First-principles data

Ti2TeSe3 in Pm by r2SCAN+rVV10 → calculated monolayer band gap 0.00 eV
trigonal BaInGaF$_{6}$ in P3m1, No. 156, hydrogen interstitial defect (H$_{\mathrm{i}}$), at the chemical potential limit most favorable to the defect by r2SCAN with HSE06 band edges → ΔH$_{f}$ (E$_{F}$ = E$_{VBM}$ + E$_{g}$/2) 2.08 eV
cubic ordered In$_{0.25}$Al$_{0.75}$P in P$\bar{4}$3m, No. 215, (110) surface, top layer InAlP$_{2}$, then P, from the bulk band edges by r2SCAN → E$_{vac}$ − E$_{VBM}$ 5.77 eV
black P in Cmce, P vacancy, in the growth that favours it most by r2SCAN+rVV10 with HSE06 band edges → ΔH$_{f}$ (E$_{F}$ = E$_{VBM}$ + E$_{g}$/2) 1.57 eV
orthorhombic silver metagermanate in P2$_{1}$2$_{1}$2$_{1}$, No. 19, substitutional vanadium impurity at the germanium site by HSE06 → transition level ε(+/0) measured from the VBM 1.23 eV, transition level ε(+/0) measured down from the CBM 0.09 eV
tetragonal AgHg$_{2}$GaS$_{4}$ in I$\bar{4}$2m, No. 121, substitutional fluorine impurity at the sulfur site (F$_{\mathrm{S}}$) by HSE06 → transition level ε(+/0) measured from the VBM 1.19 eV, transition level ε(+/0) measured down from the CBM 0.00 eV
SrYF5 in C2/c, Y on Sr's site by HSE06 → transition level ε(+/0) measured from the VBM 8.36 eV, transition level ε(+/0) measured down from the CBM 1.12 eV, transition level ε(0/-) measured from the VBM 8.76 eV, transition level ε(0/-) measured down from the CBM 0.72 eV, transition level ε(-/2-) measured from the VBM 9.18 eV, transition level ε(-/2-) measured down from the CBM 0.31 eV
sulvanite Cu$_{3}$VS$_{4}$, self-trapped electron polaron by r2SCAN (remark: no self-trapped carrier was found) → self-trapping energy E$_{ST}$ 0.00 eV
alpha-quartz SiO2 in P3221, Hf on Si's site next to Sn on Si's site by HSE06 → total magnetization for charge state q = 0 0 μ_B
spinel Lu$_{2}$CdS$_{4}$, (110) surface, top layer a half layer of Lu, then S by r2SCAN → specific surface energy 1.04 J m-2
Mg$_{1.25}$Zn$_{0.75}$PN$_{3}$ in Cmc2$_{1}$, No. 36, random mixed crystal by r2SCAN → mean separation between nearest-neighbor zinc and nitrogen atoms 2.05 angstrom, mean separation between nearest-neighbor magnesium and nitrogen atoms 2.08 angstrom
triclinic bismuth niobate in P$\bar{1}$, No. 2, neutral niobium vacancy (V$_{\mathrm{Nb}}$), 2i, frac. coords. 0.28 0.66 0.68, μ_Nb at the Nb-rich limit by r2SCAN → defect formation energy without geometry optimisation 18.79 eV, ΔM$_{tot}$ 1 μ_B